Calculated properties

r2SCAN meta-GGA predicts that KLi₂Ga₂Ge₂ (R3̄m, #166) has a nearest neighbours (Ga–Ge) of 2.55 Å, a nearest neighbours (Li–Ga) of 2.61 Å and a nearest neighbours (K–Ge) of 3.45 Å.